| Crystal | Space group | Method | Remark | Enthalpy of formation [eV atom⁻¹] |
|---|---|---|---|---|
| As1 Mo1 P2 Ta1 W1 | Cm | DFT (r2SCAN) | doubtful: it includes the strain energy of another functional's geometry | -0.54 |
| Li9 N2 P1 | R-3m | r²SCAN+D3(BJ) | - | -0.48 |